Computed values

Crystal, Symmetry, Theory, Result
Cs₂TlNiBr₃Cl₃, I4/mmm, r²SCAN, crystal density 4.61 g/cm³; energy relative to competing phases 68 meV atom⁻¹; cohesive energy of the solid 2.99 eV per atom
Hf₆AlP₂, C2/c, r²SCAN+rVV10, crystal density 11.73 g/cm³; energy relative to competing phases -30 meV atom⁻¹; cohesive energy of the solid 6.57 eV per atom; DOS at the Fermi level 0.24 per eV per atom
Ta2VNi6Ga3, Cmcm, r²SCAN, crystal density 10.31 g/cm³; energy relative to competing phases 26 meV atom⁻¹; cohesive energy of the solid 5.11 eV per atom; DOS at the Fermi level 0.49 per eV per atom
Cu₂Ge₂MoTe₅, P1̄, r²SCAN+rVV10, crystal density 6.61 g/cm³; energy relative to competing phases 44 meV atom⁻¹; cohesive energy of the solid 3.61 eV per atom; DOS at the Fermi level 0.20 per eV per atom
Sc₂In, P6₃/mmc, r²SCAN, crystal density 4.92 g/cm³; energy relative to competing phases -31 meV atom⁻¹; cohesive energy of the solid 3.96 eV per atom; DOS at the Fermi level 0.88 per eV per atom
Cu₃(PO₄)₂, P2₁/c, r²SCAN, crystal density 4.63 g/cm³; energy relative to competing phases 7 meV atom⁻¹; cohesive energy of the solid 4.83 eV per atom
BaYO(BO₃), P6̄2m, r²SCAN, crystal density 4.85 g/cm³; energy relative to competing phases 33 meV atom⁻¹; cohesive energy of the solid 6.69 eV per atom
Mn₅Pd₂Au, P4/mmm, r²SCAN, crystal density 9.38 g/cm³; energy relative to competing phases 51 meV atom⁻¹; cohesive energy of the solid 3.82 eV per atom; DOS at the Fermi level 0.50 per eV per atom